DFT results

DFT (r2SCAN) gives ordered CuTe₀.₅S₁.₅ (space group Cc, no. 9) a highest linear electro-optical (Pockels) coefficient of 7.33 pm/V, a max. electro-optic FOM (n³r) of 230 pm/V and a maximum electro-optic figure of merit n³r/ε (ε along the field) of 17.2 pm/V.